* monoclinic CaGe2Zn3(1 1 0) slab [C2/m, No. 12], t_film = 7.8 Å: PBEsol work function 3.31 eV
* ScSbSe3, Ge substituting for Sb in a sheet, 1 in 4: SOGGA (remark: doubtful) work function 5.56 eV
* trigonal CNbSe2Ta [P3m1, No. 156], two-dimensional structure, 3 monolayers: MS-B86bl (remark: doubtful: the differences between the cells may be largely numerical noise or rounding) work function 4.91 eV
* cubic AlCo2Ga(1 1 0) slab [Fm-3m, No. 225], t_film = 4.0 Å: HSE06 (remark: doubtful: the cells may be in different spin or electronic states, so their differences needn't come from the stated change) work function 4.30 eV
* tetragonal Ag2BaBi2(1 0 0) slab [P4/nmm, No. 129], t_film = 4.9 Å: HSE12s work function 3.46 eV
* tetragonal CaLa2Mg(1 1 0) slab [P4mm, No. 99], t_film = 13.0 Å: LDA work function 2.98 eV
* monoclinic CdGe2Na6(0 1 0) slab [C2/m, No. 12], t_film = 5.2 Å: vdW-DF-cx (remark: doubtful) work function 1.65 eV
* tetragonal FeRhTi4(1 1 0) slab [P4/mmm, No. 123], t_film = 8.5 Å: PBEsol work function 4.22 eV
* Fe3SnGe [R-3m], (10-11) surface, 8.5 Å film: r2SCAN (remark: doubtful) work function 4.60 eV
* hexagonal Ca2HfIr3(10-10) slab [P6_3/mmc, No. 194], t_film = 4.9 Å: r2SCAN work function 2.86 eV
* rhombohedral Mg3Zr2(10-11) slab [R-3m, No. 166], t_film = 11.0 Å: v2-sregTM work function 3.76 eV
* orthorhombic Ni2PtRu3(1 0 0) slab [Pmma, No. 51], t_film = 5.6 Å: HSEsol work function 4.92 eV
* tetragonal PtRh2Ru(1 0 0) slab [I4/mmm, No. 139], t_film = 5.7 Å: r2SCAN work function 5.03 eV
* trigonal Ag4AuIn(11-20) slab [P3m1, No. 156], t_film = 7.4 Å: PBEsol work function 4.32 eV
* EuPd3, thin (111)-oriented layer, around 7 angstroms thick, outermost europium swapped out for yttrium: HSE03 work function 4.06 eV
* trigonal Pd2Pt3Zn4(11-20) slab [P-3m1, No. 164], t_film = 8.5 Å: OFR2 work function 4.84 eV